Calculated properties

Calculations on hexagonal InGaO3 in P63/mmc (+1.5% uniaxial deformation along [0001]) with DFT (PBE) yield an E_strain of 1.636 meV atom⁻¹ and an applied uniaxial stress (σ > 0 for tension) of 3.010 GPa. Calculations on D022 NbAl3 (+3.6% uniaxial deformation along [001]) with SevenNet-0 (machine-learned potential) yield an E_strain of 8.636 meV atom⁻¹ and an applied uniaxial stress (σ > 0 for tension) of 4.807 GPa. With PET-MAD-S 1.6 (machine-learned potential), we obtain for Tl3GeF7 in P4/mbm (+0.8% biaxial strain in the (001) plane) an E_strain of 0.264 meV atom⁻¹ and an average in-plane stress (tensile positive) of 0.311 GPa. Calculations on wurtzite GaN ((0001)-plane biaxial strain: +1%) with SevenNet-l3i5 (machine-learned potential) yield an E_strain of 2.873 meV atom⁻¹ and an average in-plane stress (tensile positive) of 3.851 GPa. Calculations on ordered Si0.5Ge0.5 in Pmm2 ((001)-plane biaxial strain: -1.5%) with Tersoff (force field) yield an E_strain of 4.592 meV atom⁻¹ and an average in-plane stress (tensile positive) of -2.333 GPa. With DFT (r2SCAN), we obtain for BaSr2Sn3O6 in C2 ((001)-plane biaxial strain: -2.4%) an E_strain of 8.332 meV atom⁻¹ and an average in-plane stress (tensile positive) of -3.363 GPa. With DFT (PBEsol), we obtain for ordered Ge0.75Si0.25 in R-3m ((0001)-plane biaxial strain: +3%) an E_strain of 20.01 meV atom⁻¹ and an average in-plane stress (tensile positive) of 4.670 GPa. Calculations on LiCaGaAs2 in P3m1 ((0001)-plane biaxial strain: -2.4%) with DFT (r2SCAN) yield an E_strain of 9.851 meV atom⁻¹ and an average in-plane stress (tensile positive) of -3.173 GPa. Calculations on a sheet of PbBr2 (+1.2% biaxial strain in its plane) with MS2 yield an E_strain of 0.839 meV atom⁻¹ and a mean normal membrane stress (tension positive) of 0.233 N/m. With DFT (PBEsol), we obtain for a 2D form of ordered AlTe0.5Se0.5 (biaxial strain ε_∥ = +2%) an E_strain of 6.245 meV atom⁻¹ and a mean normal membrane stress (tension positive) of 1.516 N/m. Calculations on WFeCo2P2 in Pmc21 ((001)-plane biaxial strain: -4.5%) with MACE-MPA-0 (machine-learned potential) yield an E_strain of 58.47 meV atom⁻¹ and an average in-plane stress (tensile positive) of -19.28 GPa. Calculations on Rb2PbO3 in Cmcm (+1.6% strain along the [100] axis, no transverse cell relaxation) with DFT (PBEsol) yield an E_strain of 0.868 meV atom⁻¹ and an applied uniaxial stress (σ > 0 for tension) of 1.069 GPa. Calculations on rutile (TiO2) ((001)-plane biaxial strain: +0.75%) with GFN1-xTB (tight binding) yield an E_strain of 0.733 meV atom⁻¹ and an average in-plane stress (tensile positive) of 1.685 GPa. With CHGNet 0.3.0+D3(BJ) (machine-learned potential), we obtain for In4Ga4SSe7 in Pm (+2.4% strain along the [010] axis, no transverse cell relaxation) an E_strain of 1.782 meV atom⁻¹ and an applied uniaxial stress (σ > 0 for tension) of 0.860 GPa. With PET-OMat-S (machine-learned potential), we obtain for TiCrC2 in R-3m (+0.5% biaxial strain in the (0001) plane) an E_strain of 0.635 meV atom⁻¹ and an average in-plane stress (tensile positive) of 2.236 GPa. Calculations on Cs2SnI6 in Fm-3m (-1% biaxial strain in the (001) plane) with DFT (r2SCAN) yield an E_strain of 0.496 meV atom⁻¹ and an average in-plane stress (tensile positive) of -0.158 GPa. With DFT-LDA, we obtain for RbW2O6 in Fd-3m (biaxially strained by +1.6% in the (001) plane, cell otherwise fixed) (remark: doubtful) an E_strain of 5.970 meV atom⁻¹. With DFT-LDA, we obtain for InGaSSe in P-6m2 (-3% uniaxial deformation along [0001]) an E_strain of 3.346 meV atom⁻¹ and an applied uniaxial stress (σ > 0 for tension) of -1.421 GPa. Calculations on TiWS3Se in P3m1 ((0001)-plane biaxial strain: +1.5%) with PBE+D3(BJ) yield an E_strain of 5.648 meV atom⁻¹ and an average in-plane stress (tensile positive) of 3.338 GPa. With r2SCAN+rVV10, we obtain for WMoS2Te2 in P-6m2 (+2.25% shear strain between [11-20] and [0001]) an E_strain of 0.576 meV atom⁻¹ and a shear stress component of 0.378 GPa. Calculations on Ba2TiSnO6 in P4/mmm (+1.2% uniaxial deformation along [001]) with SevenNet-0 (machine-learned potential) yield an E_strain of 1.264 meV atom⁻¹ and an applied uniaxial stress (σ > 0 for tension) of 2.386 GPa. Calculations on NbTi3O8 in C2/m ((100)-plane biaxial strain: +1.2%) with GFN1-xTB (tight binding) yield an E_strain of 2.084 meV atom⁻¹ and an average in-plane stress (tensile positive) of 2.739 GPa. Calculations on MnFe6Co in P4/mmm (-1.5% biaxial strain in the (001) plane) with PET-OMat-S (machine-learned potential) yield an E_strain of 3.878 meV atom⁻¹ and an average in-plane stress (tensile positive) of -3.644 GPa. Calculations on Sn2PbSi in R3m (+2% uniaxial deformation along [0001]) with MACE-MPA-0 (machine-learned potential) yield an E_strain of 1.774 meV atom⁻¹ and an applied uniaxial stress (σ > 0 for tension) of 0.868 GPa.